## PdSSe [P21/c]
vdW-DF3-opt2 results
E_f: -0.28 eV per atom

## Cl6Cs2LiW [Fm-3m]
r2SCAN+rVV10 results
cell volume per atom: 25.9 Å3/atom

## AsP2Si3 [P-62m]
DFT-HSE06 results
calculated min. direct gap: 1.88 eV

## Ni5PSi3Sn [Cmc21]
DFT-r2SCAN results
ρ_calc: 6.75 g/cm^3
cohesive energy per atom: 4.82 eV per atom
density of states at the Fermi energy: 0.266 per eV per atom

## Cd3LiRbS4 [P3m1]
DFT-r2SCAN results
net magnetic moment μ: 0.00 μ_B/atom

## Cd2Sb2Sr [P-3m1]
DFT-HSE06 results
calculated bandgap: 0.64 eV

## Br4GeRb2 [I4/mmm]
DFT-r2SCAN results
net magnetic moment μ: 0.00 μ_B/atom

## Al5NiTb3 [P-62m]
DFT-r2SCAN results
cell volume per atom: 20.5 Å3/atom